Simulation summary

lithium indium oxide (#166) was studied in an optimally tuned hybrid (PBE-based, with a spin-orbit correction), where its calculated smallest vertical gap minus fundamental gap at the optimally tuned hybrid level equals 0.14 eV.